With r²SCAN+DMFT at 600 K with a U on the anions, we obtain for orthorhombic Al1 Cr2 Li1 O8 V2 (Imm2) (double counting: following, kelvin: 600, wavelength: 633) a reflectance at a wavelength of 633 nm from dynamical mean-field theory of 10 %, an optical absorption coefficient α at λ = 633 nm (DMFT) of 2.8 per μm, a threshold energy hν for an absorption coefficient of 5 per μm (insulator, DMFT) of 2.4 eV and an α_sol (200 nm insulator film, DMFT) of 35 %.